First-principles data

gas-phase reaction MoOF4 + NH3 → MoOF3(NH2) + HF by transition-state theory on CCSD(T)//PBE0-D3(BJ) (remark: not checked against measurements; the barrier from the reactants' complex may be much higher) => log10 of the rate per molecule in s⁻¹ under 100 Pa of the co-reactant (200 °C) -5.4, log10 of the rate per molecule in s⁻¹ under 100 Pa of the co-reactant (300 °C) -4.0, log10 of the rate per molecule in s⁻¹ under 100 Pa of the co-reactant (400 °C) -3.0
the gas-phase reaction Sn(OEt)4 + NH3 → Sn(NH2)(OEt)3 + EtOH by transition-state theory on ωB97M(2)//PBE0-D3(BJ) (remark: not checked against measurements; the saddle lies below the separated products; the barrier from the reactants' complex may be much higher) => log10 of the rate per molecule in s⁻¹ under 100 Pa of the co-reactant (200 °C) 0.5, log10 of the rate per molecule in s⁻¹ under 100 Pa of the co-reactant (300 °C) 0.8, log10 of the rate per molecule in s⁻¹ under 100 Pa of the co-reactant (400 °C) 1.1
gas-phase reaction IrF5 + H2 → IrHF4 + HF by transition-state theory on ωB97M-V//PBE0-D3(BJ) (remark: not checked against measurements; oxidative addition wasn't searched) => log10 of the rate per molecule in s⁻¹ under 100 Pa of the co-reactant (200 °C) 2.6, log10 of the rate per molecule in s⁻¹ under 100 Pa of the co-reactant (300 °C) 2.7, log10 of the rate per molecule in s⁻¹ under 100 Pa of the co-reactant (400 °C) 2.8
gas-phase reaction InMe2(OiPr) + NH3 → InMe2(NH2) + iPrOH by transition-state theory on r²SCAN-D4//PBE0-D3(BJ) (remark: not checked against measurements; the saddle lies below the separated products; the reactants first form a complex; the barrier from the reactants' complex may be much higher) => log10 of the rate per molecule in s⁻¹ under 100 Pa of the co-reactant (200 °C) 5.0, log10 of the rate per molecule in s⁻¹ under 100 Pa of the co-reactant (300 °C) 5.3, log10 of the rate per molecule in s⁻¹ under 100 Pa of the co-reactant (400 °C) 4.8
gas-phase reaction Ru(EtCp)(dmpd) + H2 → Ru(dmpd)H + EtCpH, dmpd: 2,4-dimethylpentadienyl by transition-state theory on ωB97M(2)//PBE0-D3(BJ) (remark: not checked against measurements; the saddle lies below the separated products; far from the other functionals; oxidative addition wasn't searched) => log10 of the rate per molecule in s⁻¹ under 100 Pa of the co-reactant (200 °C) -25.8, log10 of the rate per molecule in s⁻¹ under 100 Pa of the co-reactant (300 °C) -19.4, log10 of the rate per molecule in s⁻¹ under 100 Pa of the co-reactant (400 °C) -14.9
gas-phase reaction W(OEt)6 + H2O → W(OH)(OEt)5 + EtOH by transition-state theory on r²SCAN-D4//PBE0-D3(BJ) (remark: not checked against measurements; the barrier from the reactants' complex may be much higher) => log10 of the rate per molecule in s⁻¹ under 100 Pa of the co-reactant (200 °C) -5.4, log10 of the rate per molecule in s⁻¹ under 100 Pa of the co-reactant (300 °C) -4.3, log10 of the rate per molecule in s⁻¹ under 100 Pa of the co-reactant (400 °C) -3.5
gas-phase reaction TiBr4 + H2O → TiBr3(OH) + HBr by transition-state theory on ωB97M(2)//PBE0-D3(BJ) (remark: not checked against measurements; the barrier from the reactants' complex may be much higher) => log10 of the rate per molecule in s⁻¹ under 100 Pa of the co-reactant (200 °C) -2.8, log10 of the rate per molecule in s⁻¹ under 100 Pa of the co-reactant (300 °C) -1.6, log10 of the rate per molecule in s⁻¹ under 100 Pa of the co-reactant (400 °C) -0.8
the gas-phase reaction La(OEt)3 + NH3 → La(NH2)(OEt)2 + EtOH by transition-state theory on r²SCAN-D4//PBE0-D3(BJ) (remark: not checked against measurements; the saddle lies below the separated products; the reactants first form a complex; the barrier from the reactants' complex may be much higher) => log10 of the rate per molecule in s⁻¹ under 100 Pa of the co-reactant (200 °C) -1.6, log10 of the rate per molecule in s⁻¹ under 100 Pa of the co-reactant (300 °C) 0.2, log10 of the rate per molecule in s⁻¹ under 100 Pa of the co-reactant (400 °C) 1.4
gas-phase reaction ZrCp(NMe2)3 + NH3 → Zr(NH2)(NMe2)3 + CpH by transition-state theory on ωB97M(2)//PBE0-D3(BJ) (remark: not checked against measurements; the barrier from the reactants' complex may be much higher) => log10 of the rate per molecule in s⁻¹ under 100 Pa of the co-reactant (200 °C) -13.0, log10 of the rate per molecule in s⁻¹ under 100 Pa of the co-reactant (300 °C) -10.3, log10 of the rate per molecule in s⁻¹ under 100 Pa of the co-reactant (400 °C) -8.4
the gas-phase reaction V(NMe2)4 + NH3 → V(NH2)(NMe2)3 + HNMe2 by transition-state theory on ωB97M-V//PBE0-D3(BJ) (remark: not checked against measurements; the barrier from the reactants' complex may be much higher) => log10 of the rate per molecule in s⁻¹ under 100 Pa of the co-reactant (200 °C) -6.4, log10 of the rate per molecule in s⁻¹ under 100 Pa of the co-reactant (300 °C) -4.9, log10 of the rate per molecule in s⁻¹ under 100 Pa of the co-reactant (400 °C) -3.8
the gas-phase reaction Zn(NEtMe)2 + NH3 → Zn(NH2)(NEtMe) + HNEtMe by transition-state theory on ωB97M-V//PBE0-D3(BJ) (remark: not checked against measurements; the barrier from the reactants' complex may be much higher) => log10 of the rate per molecule in s⁻¹ under 100 Pa of the co-reactant (200 °C) 1.2, log10 of the rate per molecule in s⁻¹ under 100 Pa of the co-reactant (300 °C) 1.4, log10 of the rate per molecule in s⁻¹ under 100 Pa of the co-reactant (400 °C) 1.6
gas-phase reaction SiMe(OMe)3 + NH3 → Si(NH2)(OMe)3 + CH4 by transition-state theory on CCSD(T)//PBE0-D3(BJ) (remark: not checked against measurements; the barrier from the reactants' complex may be much higher) => log10 of the rate per molecule in s⁻¹ under 100 Pa of the co-reactant (200 °C) -22.3, log10 of the rate per molecule in s⁻¹ under 100 Pa of the co-reactant (300 °C) -18.1, log10 of the rate per molecule in s⁻¹ under 100 Pa of the co-reactant (400 °C) -15.1
the gas-phase reaction B(NEtMe)3 + HF → BF(NEtMe)2 + HNEtMe by transition-state theory on PBE0-D3(BJ) (remark: not checked against measurements; the barrier from the reactants' complex may be much higher) => log10 of the rate per molecule in s⁻¹ under 100 Pa of the co-reactant (200 °C) -2.6, log10 of the rate per molecule in s⁻¹ under 100 Pa of the co-reactant (300 °C) -1.7, log10 of the rate per molecule in s⁻¹ under 100 Pa of the co-reactant (400 °C) -1.1
the gas-phase reaction ZnCl2 + H2O → ZnCl(OH) + HCl by transition-state theory on ωB97M(2)//ωB97M-V (remark: not checked against measurements; the saddle lies below the separated products; the barrier from the reactants' complex may be much higher) => log10 of the rate per molecule in s⁻¹ under 100 Pa of the co-reactant (200 °C) -2.1, log10 of the rate per molecule in s⁻¹ under 100 Pa of the co-reactant (300 °C) -1.0, log10 of the rate per molecule in s⁻¹ under 100 Pa of the co-reactant (400 °C) -0.2
gas-phase reaction TaMe5 + NH3 → TaMe4(NH2) + CH4 by transition-state theory on r²SCAN-D4//PBE0-D3(BJ) (remark: not checked against measurements; the barrier from the reactants' complex may be much higher) => log10 of the rate per molecule in s⁻¹ under 100 Pa of the co-reactant (200 °C) -1.3, log10 of the rate per molecule in s⁻¹ under 100 Pa of the co-reactant (300 °C) -0.7, log10 of the rate per molecule in s⁻¹ under 100 Pa of the co-reactant (400 °C) -0.2
the gas-phase reaction Zn(dmap)2 + H2O → Zn(OH)(dmap) + Hdmap, dmap: 1-dimethylamino-2-propoxo by transition-state theory on ωB97M-V//PBE0-D3(BJ) (remark: not checked against measurements; the saddle lies below the separated products; the reactants first form a complex; the barrier from the reactants' complex may be much higher) => log10 of the rate per molecule in s⁻¹ under 100 Pa of the co-reactant (200 °C) 4.6, log10 of the rate per molecule in s⁻¹ under 100 Pa of the co-reactant (300 °C) 4.4, log10 of the rate per molecule in s⁻¹ under 100 Pa of the co-reactant (400 °C) 4.1